First-principles data

crystal & case & theory & remark & thermochemical threshold at 0 K [eV] \\
\hline
gas-phase dissociative ionization e⁻ + Hf(NH2)(NMe2) → Hf(NMe2) + NH2⁺ + 2 e⁻ & - & r2SCAN-D4//ωB97X-D3(BJ) & not checked against measurements & 15.26 \\
gas-phase electron-impact dissociative ionization TiH$_3$Cl + e⁻ → H⁺ + TiH$_2$Cl + 2e⁻ & - & r2SCAN-D4//ωB97X-D3(BJ) & not checked against measurements & 16.02 \\
the gas-phase ion-pair formation e⁻ + WOBr4 → WBr4⁺ + O⁻ + e⁻ & - & ωB97M-V//ωB97X-D3(BJ) & not checked against measurements & 12.15 \\
the gas-phase ion-pair formation e⁻ + CHF2CHF2 → CHF2CF2⁺ + H⁻ + e⁻ & parent molecule: 1,1,2,2-tetrafluoroethane & B2GP-PLYP-D3(BJ)//ωB97X-D3(BJ) & not checked against measurements & 12.72 \\
the gas-phase dissociative ionization e⁻ + Te(SiMe3) → Te⁺ + SiMe3 + 2 e⁻ & - & B2GP-PLYP-D3(BJ)//ωB97X-D3(BJ) & not checked against measurements & 11.81 \\
gas-phase dissociative ionization e⁻ + Ti(C5Me5)(OMe) → Ti(C5Me5)⁺ + OCH3 + 2 e⁻ & - & B2GP-PLYP-D3(BJ)//ωB97X-D3(BJ) & not checked against measurements & 10.27 \\
fragmentation of a free Rh(PF$_3$) molecule into Rh⁺ + PF$_3$⁻ by inelastic electron scattering & - & ωB97M-V//ωB97X-D3(BJ) & not checked against measurements; unsure, as CCSD(T) disagrees; an atom's spin-orbit lowering may be too small & 9.74 \\
ionizing electron–Ru(CO)$_2$(N$_2$) collision producing Ru(CO)$_2$ + N$_2$⁺ + 2e in the gas phase & - & B2GP-PLYP-D3(BJ)//ωB97X-D3(BJ) & not checked against measurements & 16.49 \\
the gas-phase dissociative ionization e⁻ + RhF(OH) → RhF⁺ + OH + 2 e⁻ & - & CCSD(T)//ωB97X-D3(BJ) & not checked against measurements & 12.61 \\
gas-phase dissociative electron attachment e⁻ + Si(iBu)F2 → Si(iBu)F⁻ + F & - & CCSD(T)//ωB97X-D3(BJ) & not checked against measurements & 4.70 \\
I⁻ formation from gaseous BClI$_2$ by electron-induced ion-pair dissociation, leaving BClI⁺ & - & r2SCAN-D4//ωB97X-D3(BJ) & not checked against measurements & 7.39 \\
the gas-phase dissociative electron attachment e⁻ + SnH(OH)3 → Sn(OH)3 + H⁻ & - & B2GP-PLYP-D3(BJ)//ωB97X-D3(BJ) & not checked against measurements & 2.45 \\
gas-phase dissociative electron attachment e⁻ + MgH(iPr) → Mg(iPr)⁻ + H & - & PBE0-D3(BJ)//ωB97X-D3(BJ) & not checked against measurements & 1.84 \\
gas-phase ion-pair formation e⁻ + InMe(CF3) → InMe⁺ + CF3⁻ + e⁻ & - & PBE0-D3(BJ)//ωB97X-D3(BJ) & not checked against measurements & 6.93 \\
SnClBr⁻ formation by electron attachment to gas-phase SnCl$_2$Br with loss of a neutral chlorine atom & - & CCSD(T)//ωB97X-D3(BJ) & not checked against measurements & 0.17 \\
the gas-phase dissociative electron attachment e⁻ + Pt(CO)2(PH3) → Pt(CO)(PH3)⁻ + CO & - & r2SCAN-D4//ωB97X-D3(BJ) & not checked against measurements & 0.92 \\
dissociative electron ionisation of an isolated CrBr$_4$ molecule into CrBr$_3$⁺, atomic bromine and 2 outgoing electrons & - & ωB97M-V//ωB97X-D3(BJ) & not checked against measurements; the double hybrid and the other functionals disagree; a ground state's spin is unsure; spin-contaminated & 11.62 \\
capture of a free electron by vapor-phase Sb(CF$_3$)$_3$ with dissociation to Sb(CF$_3$)$_2$⁻ + CF$_3$ & - & PBE0-D3(BJ)//ωB97X-D3(BJ) & not checked against measurements & -0.15 \\
dissociative electron ionisation of an isolated GeCl$_3$(NCO) molecule into GeCl$_2$(NCO)⁺, atomic chlorine and 2 outgoing electrons & - & B2GP-PLYP-D3(BJ)//ωB97X-D3(BJ) & not checked against measurements & 12.14 \\
H⁻ formation from gaseous CHFClBr by electron-induced ion-pair dissociation, leaving CFClBr⁺ & - & ωB97M-V//ωB97X-D3(BJ) & not checked against measurements & 11.36 \\
dissociative electron ionisation of an isolated SiH$_2$FCl molecule into SiH$_2$F⁺, atomic chlorine and 2 outgoing electrons & - & CCSD(T)//ωB97X-D3(BJ) & not checked against measurements & 12.93 \\
ionizing electron–FeI(CO) collision producing FeI + CO⁺ + 2e in the gas phase & - & B2GP-PLYP-D3(BJ)//ωB97X-D3(BJ) & not checked against measurements; a ground state's spin is unsure & 16.00 \\
capture of a free electron by vapor-phase FeH(CO)$_4$ with dissociation to FeH(CO)$_3$⁻ + CO & - & B2GP-PLYP-D3(BJ)//ωB97X-D3(BJ) & not checked against measurements; the double hybrid and the other functionals disagree; a ground state's spin is unsure; spin-contaminated & 1.24 \\
dissociative electron ionisation of an isolated SnCl molecule into Sn⁺, neutral Cl and 2 outgoing electrons & - & CCSD(T)//ωB97X-D3(BJ) & not checked against measurements & 10.94 \\
the gas-phase dissociative electron attachment e⁻ + GaH2(NH3) → GaH(NH3) + H⁻ & - & B2GP-PLYP-D3(BJ)//ωB97X-D3(BJ) & not checked against measurements & 1.42 \\
dissociative ionization of gaseous Ir(O$_2$CH)$_2$ to Ir(O$_2$CH)⁺ + O$_2$CH + 2e⁻ by electron impact & - & r2SCAN-D4//ωB97X-D3(BJ) & not checked against measurements & 13.02 \\
gas-phase dissociative electron attachment e⁻ + RuMeF2 → RuMeF⁻ + F & - & CCSD(T)//ωB97X-D3(BJ) & not checked against measurements; a structure keeps a stray imaginary mode & 2.84 \\
formation of B(OH)$_2$⁻ and neutral B(OH)$_2$ by electron attachment to gas-phase B$_2$(OH)$_4$ & parent molecule: tetrahydroxydiboron & CCSD(T)//ωB97X-D3(BJ) & not checked against measurements & 3.83 \\
gas-phase dissociative electron attachment e⁻ + Mo(EtCp)(NO) → Mo(EtCp)⁻ + NO & - & B2GP-PLYP-D3(BJ)//ωB97X-D3(BJ) & not checked against measurements; a ground state's spin is unsure; spin-contaminated & 2.43 \\
LaO⁻ formation by electron attachment to gas-phase LaOCl with loss of a neutral chlorine atom & - & ωB97M-V//ωB97X-D3(BJ) & not checked against measurements & 4.03 \\
gas-phase dissociative ionization e⁻ + SnF4(NHMe2) → SnF4 + HNMe2⁺ + 2 e⁻ & - & r2SCAN-D4//ωB97X-D3(BJ) & not checked against measurements & 9.43 \\
F⁻ formation from gaseous WF$_4$(OH) by electron-induced ion-pair dissociation, leaving WF$_3$(OH)⁺ & - & r2SCAN-D4//ωB97X-D3(BJ) & not checked against measurements & 9.80 \\